According to PBEsol, tetragonal ordered Sc0.5Al0.5N (P4/mmm) (+1.2% (001) biaxial strain) (remark: without LO-TO splitting) has a highest optical phonon frequency at Γ of 639 cm^-1. At the r2SCAN level, tetragonal Ca-Os-Al compound CaOs2Al3 (P4/mmm) shows an average volume per atom of 16.6 Å^3/atom. At the PBEsol level, K2O (P42/mnm) shows a ρ of 2.052 g cm⁻³, an average nearest-neighbor distance ⟨dNN⟩ of 2.635 Å, a lattice constant a of 6.054 Å, a length of lattice vector c of 4.159 Å and an average distance from the K site to its 3 nearest neighbors of 2.644 Å. Measurements on K2O (phase not stated) find a density of 2.32 g/cm³ (293 K, cubic). According to r2SCAN, MgTe2 (Pnnm) has a ρ of 5.079 g cm⁻³, an average nearest-neighbor distance ⟨dNN⟩ of 2.826 Å, a lattice constant a of 5.804 Å, a b of 7.097 Å, a length of lattice vector c of 4.437 Å and an average distance from the Te site to its 4 nearest neighbors of 2.912 Å. According to PBEsol, tetragonal barium chromium nickel arsenide (BaCrNiAs2) (I-4m2) has a ΔEf of -0.64 eV per atom. At the r2SCAN level, orthorhombic barium gold lead telluride (BaAu2PbTe4) (I222) shows a lowest ω_opt(Γ) (< 0 if imaginary) of 18.72 cm^-1. According to r2SCAN, rhombohedral ordered Mg0.5Zn0.5PbTe2 (R3m) (cell parameters taken from MgHg2ZnTe4) has an average nearest-neighbor distance ⟨dNN⟩ of 2.755 Å and an average distance from the Pb site to its 4 nearest neighbors of 2.982 Å. At the r2SCAN level, monoclinic Ni-Nb-W-Al compound Ni4NbWAl6 (C2/m) (cell parameters taken from Ti4NbWAl6) shows a lowest ω_opt(Γ) (< 0 if imaginary) of 14.72 cm^-1. At the r2SCAN level, WNi3 (P63/mmc) shows an electronic density of states near the Fermi level (within about 0.2 eV) of 0.896 states/eV per atom. At the AM05 level, hexagonal zirconium carbide (ZrC2) (P6/mmm) (cell parameters taken from ZrB2) shows an electronic density of states near the Fermi level (within about 0.2 eV) of 0.310 states/eV per atom and a mean Fermi velocity ⟨vF⟩ of 8.319 10⁵ m/s. At the r2SCAN level, trigonal Hf2TiSe3Te3 (P3m1) (at a pressure of 0.5 GPa) shows an electronic density of states near the Fermi level (within about 0.2 eV) of 0.221 states/eV per atom. According to r2SCAN, cubic Li-Ta-Pt-Hg compound LiTaPtHg (F-43m) has a ΔEf of -0.25 eV per atom. At the LAK level, cubic yttrium aluminum nitride (Y6Al2N) (Fm-3m) shows a ΔEf of -0.61 eV per atom. According to PBEsol, CaAuSb (P63mc) (-1.2% uniaxial strain along [1-100]) (remark: without LO-TO splitting) has a highest optical phonon frequency at Γ of 218 cm^-1. According to PET-OMAD-S (machine-learned potential), Ti2WAl (Fm-3m) has an average volume per atom of 15.5 Å^3/atom. According to LDA+SOC, rhombohedral copper platinum fluoride (CuPtF6) (R-3) has a calculated band gap of 0.00 eV.